According to r²SCAN on r²SCAN+rVV10 geometries, a surface Si atom (bonded to 3 O, and to O of the adsorbate; 1.5 Å below the adsorbate-free surface's top heavy atom) beside reacted hexafluoroacetylacetone (enol) (split into C5HF6O2 (on Si) and H (on O)) on dried amorphous SiO2, with strained, exposed Si and 1.4 free OH per nm² (coverage 0.69 per nm²) (remark: one small patch, and a learned potential made the glass; the surface is metastable, as it has a lower form; other products may be lower) has a Bader charge of Si (ground state) of 3.24 e and a Bader charge of Si (with the core hole, counting its charge) of 3.50 e.